When an O atom (bonded to 2 In and 2 Zn at 1.97 to 2.18 Å) in amorphous indium gallium zinc oxide with an atomic ratio of In:Ga:Zn = 5:1:6 (pristine, quenched model 2) is calculated with r2SCAN with semicore states (remark: such values missed their lab check; a learned potential made the glass), the ¹⁷O QCC (C_Q) is -1.49 MHz.
When the initial uptake of tetrakis(dimethylamido)molybdenum after the inhibitor (dimethylamino)trimethylsilane (100 Pa; a layer with a one-molecule gap in each cell wherever it stays) on bare TiN(100) versus amorphous Al2O3 with 7.2 OH per nm² (precursor at 10 Pa) is calculated with transition-state theory on optB88-vdW//r2SCAN+rVV10 (no better than guessing on published processes) (remark: r2SCAN+rVV10 missed its lab check on sticking probabilities; first steps on ideal surfaces, not a film's selectivity; one patch of a glass that a learned potential made; the limits are for a further step that takes 1 s or no time; the slab has a lower form; this approach missed its lab check on selectivity), the lower limit of log10(uptake rate on TiN(100) / uptake rate on Al2O3) at 150 °C is 0.0 and the upper end of the estimated range of log10 of the TiN(100)-to-Al2O3 uptake rate ratio at 150 °C is 5.0.
We ran ωB97M-V//ωB97X-D3(BJ) on the gas-phase dissociative ionization e⁻ + Ru(EtCp)Et(CO)2 → Ru(EtCp)Et(CO)⁺ + CO + 2 e⁻ (remark: not checked against measurements) and found that its thermochemical onset at 0 K is 8.27 eV.
We ran DD-PBE0 on HSE06 geometries on Ti_i in diamond cubic Si (charge +2, spin 1, about C3v symmetry, nucleus: Si with 4 Si at 2.34 to 2.36 Å, 4.82 Å from the atom with the most spin, mean of 3 alike) and found that its Voronoi spin population of the atom is 0.011 electrons.
When a Si atom (in C6H18N3Si; bonded to 3 N, and to O of the surface) of the adsorbed product of the step O-H* + SiH(NMe2)3 → O-Si(NMe2)3* + H2 on OH-terminated α-cristobalite SiO2(101) bearing 4.9 single Si–OH groups per square nanometer (surface coverage 0.61 nm⁻²) is calculated with r2SCAN+rVV10 (remark: the product may have lower forms), the shortest Si-N bond distance is 1.70 Å, the d_max(Si–N) is 1.76 Å, the bond length between adsorbate Si and surface O is 1.64 Å and the height relative to the topmost heavy atom of the surface before adsorption is 1.6 Å.
When Cu adatom on freestanding monolayer 1T-SnS2 is calculated with HSE06 hybrid DFT (remark: the defect holds the carrier little better than the perfect sheet does; such values missed their lab check), the (2+/+) charge transition level above the VBM is -0.50 eV, the (2+/+) charge transition level below the CBM is 3.02 eV and the position of the +2/+1 defect transition level relative to E_vac is -7.94 eV.
We ran r2SCAN on r2SCAN+rVV10 geometries on a Mo atom (in Cl2MoO; bonded to O and 2 Cl, and to 2 Co of the surface) of reacted MoOCl4 (split into Cl2MoO (on Co) and 2 × Cl (on Co)) on bare Co(0001) (coverage 1.19 per nm²) (remark: other products may be lower) and found that its atoms-in-molecules (AIM) charge on Mo in the ground state is 1.49 e, its final-state Bader charge of Mo, including the core-hole charge is 1.07 e, its on-site spin magnetic moment μs of Mo (ground state, no core hole) is -0.46 μ_B, its m_spin at the Mo site (core hole present) is -0.72 μ_B and its increase in the adsorbate's Bader electron population with the core hole (an overestimate of the charge transfer) is 1.23.
When an H atom (neighbours Ga at 1.54 Å (which has 3 O), Ga at 1.86 Å (4 O); nearest O at 2.27 and 2.43 Å) at interstitial H (charge -1; as H on metal; nearest metals Ga at 1.5 Å, Ga at 1.9 Å, Ga at 2.9 Å, Ga at 3.2 Å and Ga at 3.3 Å) in amorphous Ga2O3 (a-Ga2O3) is calculated with LAK on r2SCAN geometries (remark: such values missed their lab check, which had only other elements; a learned potential made the glass; usually not the lowest form at this charge), the quadrupolar coupling C_Q(²H) is 0.100 MHz and the η (EFG) is 0.16.
We ran r2SCAN meta-GGA on Hf solute atom at an Ru lattice site near the I2 SF on (0001) of hexagonal Ru [P6_3/mmc] and found that its Bader charge of Hf at the site nearest the fault plane is 1.63 e, its nearest-neighbor distance of Hf on the site nearest the fault plane is 2.74 Å, its net atomic charge of Hf from Bader analysis, far from the fault is 1.61 e, its Hf nearest-neighbour distance far from the fault plane is 2.705 Å and its V_rel (far from the fault) is 6.3 Å³.
When Ge on Zr's site in HfZrO4 [P-1] (an ordered alloy, with the pure elements as reservoirs) is calculated with HSE06 hybrid DFT (remark: a hybrid suits this metal reservoir poorly; not checked against measurements), the defect formation energy E^f for a mid-gap Fermi level is 7.06 eV, the favoured charge state with the Fermi energy at the middle of the band gap is 0.00 e, the formation energy in the +2 charge state with the Fermi level at the valence band maximum is 5.17 eV, the formation energy in the 0 charge state with the Fermi level at the valence band maximum is 7.06 eV and the formation energy in the -2 charge state with the Fermi level at the valence band maximum is 14.68 eV.
When a Ga atom (bonded to 4 O; to 5 O without the defect; 2.34 Å from the defect) at an O vacancy holding two H (charge +2; as one H on metal and a hydroxyl; the missing O was bonded to 1 In and 2 Ga; nearest metals Ga at 1.6 Å, In at 2.1 Å, Ga at 2.7 Å, Ga at 3.0 Å and In at 3.2 Å) in a-In-Ga-O (cation ratio In:Ga = 1:1) is calculated with r2SCAN meta-GGA (remark: such values missed their lab check; a learned potential made the glass), the ⁷¹Ga NMR quadrupolar coupling parameter C_Q is 20.9 MHz and the η (EFG) is 0.35.
We ran PBEsol on r2SCAN+rVV10 geometries on a free-standing HfO2 slab (parent phase: polar orthorhombic Pca21, orientation: (100), cation layers: 6) (polar axis c, 1×2 cell, bare, doped with 1 Si for Hf per 51 Å² cell, dopants in the second cation layer) (remark: not checked against measurements; the doped film is only metastable) and found that its Si solution energy E_sol (α-cristobalite as source, monoclinic HfO2 as by-product) is 0.325 eV per Si and its doping-induced shift of the dopant-side vacuum level relative to the far-side vacuum level is -0.20 eV.
When MoCl adsorbed on Mo(110) with an B precoverage of 23.2 nm⁻² (slab cell with a surface area of 1.12 nm²) is calculated with rev-vdW-DF2, the minimum bond length from adsorbed-species molybdenum to surface boron is 2.20 Å, the nearest-neighbor distance from adsorbate Mo to surface Mo is 3.02 Å and the length of the Mo–Cl bond in the adsorbed state is 2.25 Å.
When hydroxyl-terminated anatase-phase TiO2(001) carrying 4.7 singly coordinated OH groups per nm², after 0.8 OH groups per nm² were each replaced by one Br (1.28 nm² slab cell) is calculated with HSE06//r2SCAN+rVV10 (remark: a rebuilt layer, which a real surface needn't reach), the valence-band maximum (VBM) of the upper half-slab on the absolute vacuum scale is -8.44 eV and the lowest unoccupied state in the upper half of the slab, referenced to the vacuum level is -5.11 eV.
When the surface reaction cyclo[C(CH2CH3)(SiI3)CHCHCHCH](ads) → EtCp(ads) + SiI3(ads) on Ru/Si-terminated RuSi(110) (CsCl structure) is calculated with optB88-vdW//rev-vdW-DF2 (remark: not checked against measurements), the reaction energy relative to isolated adsorbed species, without coadsorbate interactions is -1.73 eV.
We ran r2SCAN + a Boltzmann size-effect model on hexagonal ScRu2 [P6_3/mmc] ((0001)-oriented single crystal, current direction [11-20], completely diffuse boundary scattering at the surfaces) (remark: not checked against measurements; its bulk resistivity comes from a calculation that missed its lab check) and found that its square-wire resistivity at 295 K and 5 nm linewidth is 99.0 μΩ·cm, its square-wire resistivity at 295 K and 10 nm linewidth is 86.1 μΩ·cm and its square-wire resistivity at 295 K and 20 nm linewidth is 79.9 μΩ·cm.
We ran LAK on r2SCAN geometries on an O atom (bonded to 1 Ga and 3 Zn at 1.93 to 2.02 Å) in amorphous InGaZnO4 with a low mass density of 5.53 g cm⁻³ (pristine, quenched model 7) (remark: such values missed their lab check; a learned potential made the glass) and found that its ¹⁷O QCC (C_Q) is 2.07 MHz.
We ran PBE0-D3(BJ) on r2SCAN+rVV10 geometries on one NH3 molecule in hydrogenated amorphous silicon nitride (SiN:H) with 20% H (modelled as Si44N62H26) (remark: not checked against measurements; the glass is a bond-switching model; for the intact gas, which may also react with the glass; in some cells a lower path may be missing) and found that its median permeation barrier over 5 cells (highest point on the lowest-barrier path through the glass, relative to the free gas) is 1.57 eV.
We ran HSE06-D3(BJ)//r2SCAN+rVV10 on the reaction Cl* + H* → HCl(g) (recombinative desorption) at neighbouring atoms of two dimers in one row (Si-Cl and Si-H) on otherwise clean pseudomorphic Si0.25Ge0.75(001)-2×1 on Si (−3.0% in-plane strain) (in-plane supercell area 2.36 nm²) (remark: not checked against measurements; a state with two lone dangling bonds may have a lower, spin-polarized form; one random arrangement of the alloy) and found that its reaction energy including product desorption is 2.55 eV, its ΔE_rxn (adsorbed products, before desorption) is 2.13 eV and its energy needed to release the adsorbed product into the gas phase is 0.41 eV.
When a Zn atom (bonded to 3 O; to 4 O without the defect; 1.86 Å from the defect) at an O vacancy (charge 0; the missing O was bonded to 1 In, 1 Ga and 1 Zn; nearest metals In at 1.4 Å, Zn at 1.9 Å, Zn at 2.7 Å, Ga at 3.1 Å and In at 3.4 Å) in amorphous In-Ga-Zn oxide (In:Ga:Zn = 4:2:3) is calculated with LAK on r2SCAN geometries (remark: such values missed their lab check; a learned potential made the glass; the sign means little, as η is near 1), the electric quadrupole interaction constant C_Q(⁶⁷Zn) is 18.3 MHz.
We ran CCSD(T)//ωB97X-D3(BJ) on the ion-pair process e⁻ + Co(CO)(NO)(PH3) → [Co(NO)(PH3)]⁻ + [CO]⁺ + e⁻ (gas phase) (remark: not checked against measurements; some of this molecule's thresholds have a large triples correction) and found that its thermochemical onset at 0 K is 15.17 eV.
When the reactant complex of the gas-phase protolysis Ni(tmeda)Cl2 + N2H4 → Ni(NH2NH)(tmeda)Cl + HCl (triplet; tmeda: tetramethylethylenediamine) is calculated with PBE0-D3(BJ)//ωB97X-D3(BJ) (ωB97X-V for some structures) (remark: not checked against measurements), the H(298 K) − ΣH(free reactants, 298 K) is -83.2 kJ mol⁻¹.
We ran DD-PBE0 on amorphous indium zinc oxide (5:1 In:Zn) with one O replaced by N (O site, original bond lengths 1.90 Å (Zn), 2.09 Å (In), 2.22 Å (In)) (remark: a learned potential made the glass; not checked against measurements, and a related check on crystals missed; a single hole may be bound too weakly; one site in one model) and found that its correlation energy U including structural relaxation is 0.22 eV.
When the gas-phase dissociation GaMe2(NCO) → GaMe(NCO) + CH3 is calculated with r2SCAN-D4//ωB97X-D3(BJ) (remark: not checked against measurements), the D_0 is 2.95 eV.